Computed values

InAl2PAs2 [I-4m2] | PET-MAD-S 1.6 (machine-learned potential) | ΔHf: -0.55 eV/atom
Cr₄La₂SiGe₃C₂ [No. 107] | r²SCAN | ΔHf: -0.42 eV/atom
Zr₂SnS₃Se₃ [No. 156] | optB88-vdW (remark: doubtful: it includes the strain energy of another functional's geometry) | ΔHf: -1.19 eV/atom
In₂Ag₃Ge [No. 191] | HSE | ΔHf: 0.17 eV/atom
Al₃CuNi₄ [No. 123] | optB86b-vdW | ΔHf: -0.51 eV/atom
HfAuIn [F-43m] | HSE (remark: doubtful: it includes the strain energy of another functional's geometry) | ΔHf: -0.47 eV/atom
GaCsSe₂ [No. 5] | BLYP (remark: doubtful: it includes the strain energy of another functional's geometry) | ΔHf: -1.00 eV/atom
Mn₄CP [No. 97] | r²SCAN | ΔHf: 0.05 eV/atom